DFT results

At the r2SCAN level, a (110)-cut slab of Au2MnZn (about 9 Å thick, with platinum in place of the outermost gold) shows a WF of 4.67 eV.
At the HSE06 level, Pd substituting for Ni in Ru3NiAl4 (space group Pmmm) (1 in 4) shows a density of states within about 0.4 eV of the Fermi energy of 0.268 states/eV per atom.
At the SevenNet-0 (machine-learned potential) level, orthorhombic AuGa2Pt (space group Pmc2_1, #26) (remark: doubtful: it relaxed to a cell whose proportions differ from the given one's by over 8%) shows an E_f of -0.46 eV per atom.
At the r2SCAN level, TaNi5 (space group P2/m) shows an incompressibility of 234 GPa.